DFT results

HSE06 on r2SCAN geometries gives an In atom (neighbours O at 2.07, 2.09, 2.12 and 2.26 Å; nearest metal Ga at 2.81 Å; 2.02 Å from the defect) at an O vacancy holding one H (charge 0; as H on metal; the missing O was bonded to 2 In, 1 Ga and 1 Zn; nearest metals Zn at 1.9 Å, Ga at 1.9 Å, In at 2.0 Å, In at 2.4 Å and Zn at 3.2 Å) in melt-quenched amorphous InGaZnO₄ (quench rate 3 K/ps) (remark: not checked against measurements; a learned potential made the glass; it may ionize in a larger cell; this method's Ga and In couplings were 30 to 70% too small in two measured radicals; the isotropic part lacks core polarization; this form is never the stable one in HSE06) an A_iso(¹¹⁵In) of 1634 MHz, a ¹¹⁵In A-tensor principal value (smallest by absolute value) of 1563 MHz, a ¹¹⁵In A-tensor principal value (middle by absolute value) of 1570 MHz and a ¹¹⁵In A-tensor principal value (largest by absolute value) of 1768 MHz.